DFT results

With PBE, we obtain for the (100) surface plane of η2-AlCu (C2/m) (6.0 Å thick) an E$_{surf}$ of 1.4 J m-2.

Calculations on In$_{3}$GaPSbAs$_{2}$ (Pm) with PET-OMAD-S (machine-learned potential) yield a bulk modulus B of 54 GPa.

Calculations on a neutral tellurium-site vacancy (VTe) in KNaTe (Pnma) (vs. pure elements, 24 atoms/cell) with PBE yield a formation enthalpy of 3.7 eV.

Calculations on a fluorine-on-oxygen substitution (FO) (next to 2 Zr) in HfZrO$_{4}$ (HZO) (P-4m2) (12.5% F-doped) with PBE yield a largest local spin magnetic moment μ$_{spin}$ of 0.149 μB.